First-principles data

When In at the Al position (site 1 of 2) in Al4Ga3P7 (Imm2) (1/8 substitution) is calculated with r2SCAN meta-GGA, the substitutional energy is 0.84 eV. When a neutral I monovacancy (site 2 of 3) in N2H3I3 (P2_1/m) (calculated in a cell of 32 atoms) is calculated with r2SCAN+rVV10, the total magnetization of the cell is 1 μ_B and the maximum site-projected spin moment is 0.623 μ_B. We ran SCAN+rVV10 on neutral Sc on the Rh site (4-fold site) in CuRh5Sc2B2 (P4/mbm) (40-atom supercell, referenced to the pure elements) (remark: doubtful: it includes the strain energy of another functional's geometry) and found that its E_f is 1.75 eV. We ran MACE-MPA-0 (machine-learned potential) on Al2Zn2Gd (Fmmm) and found that its cell volume per atom is 18.9 Å³ per atom. When SrPtZn (Pnma) is calculated with SevenNet-l3i5 (machine-learned potential), the cell volume per atom is 22.3 Å³ per atom. When an ultrathin sheet of BiSbSe3 (Pmn2_1) (N = 3 layers) is calculated with SG4 (remark: doubtful), the electron affinity is 4.10 eV. We ran r2SCAN meta-GGA on Se at the N position (next to 2 Nb and 4 Zr) in Nb2TiZr2N5 (I4mm) (1/25 substitution) and found that its lattice parameter a is 3.191 angstrom, its c is 22.43 angstrom, its mean distance between the dopant and its 6 nearest neighbours is 2.503 angstrom and its relative variation of the volume per atom is 3.082 %. When NiCo3Ti2Si2Ge2 (C2) is calculated with r2SCAN meta-GGA, the avg. distance from Si to its 5 NNs is 2.226 angstrom and the avg. distance from Ge to its 5 NNs is 2.295 angstrom. When the (101) W4VSi3 surface (I4/mcm) (d_slab = 10.7 Å) is calculated with HSE12s, the workfunction is 4.51 eV. When MoZr2Ge6 (C222) is calculated with GGA-PBEsol, the D(E) averaged from about 0.4 eV below to about 0.4 eV above EF is 0.322 states/eV per atom. When 1T-TiS2 is calculated with PBE0, the calculated largest spacing between adjacent energy levels near the Fermi level is 1.260 eV and the calculated energy gap between occupied and unoccupied states is 1.260 eV. Experimentally, it has a band gap of 0.2 eV (approximate, degenerate semiconductor). When Ga at the Al position in AlWBa2O6 (Fm-3m) (1/4 substitution) is calculated with MS1 (remark: doubtful: it includes the strain energy of another functional's geometry), the substitutional energy is 3.10 eV. When Rh8W3Mo (Cm) is calculated with r2SCAN meta-GGA, the cell volume per atom is 14.2 Å³ per atom. When La at the Ca position in CuCa2O3 (Immm) (1/10 substitution) is calculated with vdW-DF-C09 (remark: doubtful: it includes the strain energy of another functional's geometry), the substitutional energy is -1.10 eV. We ran HSEsol on the (001) Ti2Zr2C3 surface (C2/m) (d_slab = 5.3 Å) and found that its D(E) averaged from about 0.2 eV below to about 0.2 eV above EF is 0.473 states/eV per atom. We ran GGA-PBEsol on Ca at the Y position in ScYB4 (P6/mmm) (1/9 substitution) and found that its substitutional energy is 1.40 eV. We ran GGA-PBEsol on Pb2BaBN3 (P4/mmm) and found that its cell volume per atom is 18.5 Å³ per atom. When BaCu2Al (R-3m) is calculated with r2SCAN meta-GGA, the lattice parameter a is 4.302 angstrom, the c is 17.20 angstrom, the ρ is 5.267 g/cm^3, the ⟨dNN⟩ is 2.670 angstrom and the smallest interatomic separation is 2.502 angstrom. We ran TASK on the (100) Ag2MgSiTe4 surface (I-42m) (d_slab = 15.7 Å) and found that its valence band maximum below the vacuum level is 5.72 eV. When a (001) film of TaPd2 (about 12 Å thick) is calculated with GGA-PBEsol (remark: doubtful), the D(E) averaged from about 0.2 eV below to about 0.2 eV above EF is 0.736 states/eV per atom. When neutral P on the Cu site (next to 12 Cu) in Cu7P (Fm-3m) (in the phosphorus-rich limit, using a cell of 32 atoms) is calculated with PET-OMat-S (machine-learned potential), the E_f is -0.16 eV. When the (100) TlSbF6 surface (C2/m) (d_slab = 7.6 Å) is calculated with HSE12s, the calculated electronic band gap is 5.81 eV. We ran HSE06 hybrid DFT on the (100) CrThS3 surface (Pnma) (d_slab = 10.6 Å) (remark: not the ground state; doubtful: it includes the strain energy of another functional's geometry) and found that its surface energy is 0.55 J m-2. When Hf at the W position in beta-WO3 (Pbcn) (1/8 substitution) is calculated with r2SCAN meta-GGA (remark: doubtful: the k-mesh, or the interpolation on it, may be too coarse), the total magnetization of the cell is 1.999 μ_B and the maximum site-projected spin moment is 0.156 μ_B. We ran r2SCAN+SOC on Sc6Si2C (Fm-3m) and found that its D(E) averaged from about 0.4 eV below to about 0.4 eV above EF is 0.887 states/eV per atom. When Al4In4As5PSb2 (P1) is calculated with SevenNet-l3i5+D3(BJ) (machine-learned potential), the enthalpy of formation is -0.25 eV/atom. We ran SCAN+rVV10 on Al at the Ga position (next to 2 As and 2 Se) in Ga3AgAs2Se2 (P-4m2) (1/12 substitution) (remark: doubtful: it includes the strain energy of another functional's geometry) and found that its substitutional energy is -0.67 eV. We ran N12 on the (001) surface of CuWO4 (P21/c) (5.3 Å film) (remark: not the ground state; doubtful: it includes the strain energy of another functional's geometry) and found that its surface energy is 0.24 J m-2. We ran BLYP on IrTiSi (Pnma) (remark: doubtful: the average over energy may be far from the value at the Fermi level itself, and can even change the other way) and found that its D(E) averaged from about 0.4 eV below to about 0.4 eV above EF is 0.668 states/eV per atom. We ran N12 on the (001) surface of Ca2AgGaN (P21/m) (22.1 Å film) (remark: doubtful: it includes the strain energy of another functional's geometry) and found that its surface energy is 0.58 J m-2. We ran HSE06 hybrid DFT on Au at the Zn position in In2ZnGeN4 (I-42m) (1/4 substitution) and found that its calculated largest spacing between adjacent energy levels near the Fermi level is 0.372 eV and its calculated energy gap between occupied and unoccupied states is 0.000 eV. We ran HSE12 on GaIn3As3Sb (Pmm2) and found that its calculated largest spacing between adjacent energy levels near the Fermi level is 0.457 eV and its calculated energy gap between occupied and unoccupied states is 0.457 eV.